Simulation summary

4H-silicon carbide, iodine on the carbon site (I(C)), polytype 4H, h site of the C sublattice, defect charge +3; HSE06 (partly with r²SCAN force constants) + T-matrix (remark: not checked against measurements; the defect's scattering is probably a little low; a weak resonance can come from the cell's size; from a small supercell, whose images affect the defect strongly); resonant frequency of phonon–defect scattering: 4.0 THz
cubic diamond (carbon), rhenium substitutional (Re(C)), charge state -1; r²SCAN + T-matrix (remark: not checked against measurements); resonant frequency of phonon–defect scattering: 5.0 THz